We ran DFT-r2SCAN on Al2ZnCr in I4/mmm, #139 and found that its states at the Fermi level per eV per atom of its element (Cr 3d) is 0.83, its states at the Fermi level per eV per atom of its element (Zn 3d) is 0.015 and its states at the Fermi level per eV per atom of its element (Al 3p) is 0.20.
We ran r²SCAN+rVV10 on Ca4P2Se in Fd-3m and found that its energy of formation is -1.5 eV per atom.
We ran r²SCAN+rVV10 shifted to the HSE06 gap on KFrH2 in R-3m, #166 and found that its onset of direct absorption at 1 per μm is 3.13 eV, its calculated onset above band gap is 0.07 eV, its onset of direct absorption at 10 per μm is 3.74 eV, its direct absorption at 589 nm is 0.00 per μm and its efficiency of an ideal solar cell 0.5 μm thick by direct absorption is 3.3 %.
We ran r²SCAN+U on VRbFr2F6 in R-3m, #166 and found that its net moment is 0.2 μB per atom.
We ran r²SCAN+rVV10 shifted to the HSE06 gap on CdAgK2Br5 in Cmc2_1, #36 and found that its onset of direct absorption at 1 per μm is 3.77 eV, its calculated onset above band gap is 0.35 eV, its onset of direct absorption at 10 per μm is 4.83 eV, its direct absorption at 589 nm is 0.00 per μm and its efficiency of an ideal solar cell 0.5 μm thick by direct absorption is 0.6 %.
We ran DFT-r2SCAN on Zn3La2 in Fdd2, #43 and found that its reflectance (450 nm) is 61 %, its reflectance (550 nm) is 66 %, its reflectance (633 nm) is 65 % and its reflectance (650 nm) is 65 %.
We ran DFT-r2SCAN on AgCoLa2 in Amm2, #38 and found that its electrons per atom (filled shells, Ag 4d) is 9.7 and its band centre from the Fermi level (filled shells, Ag 4d) is -5.46 eV.
When AgCu3 in I4/mmm, #139 is calculated with DFT-r2SCAN, the colour CIELAB (L*) is 86, the colour CIELAB (a*) is 1, the colour CIELAB (b*) is 10 and the colour CIELAB (C*) is 10.